First-principles data

## melt-quenched amorphous InGaZnO$_{4}$ (quench rate 3 K/ps), O atom (bonded to 2 In and 1 Zn at 2.06 to 2.11 Å), quenched, defect-free, sample ID 1
LAK on r2SCAN geometries results
remark: such values missed their lab check; a learned potential made the glass
electric quadrupole coupling constant C_Q of the O-17 nucleus: 5.31 MHz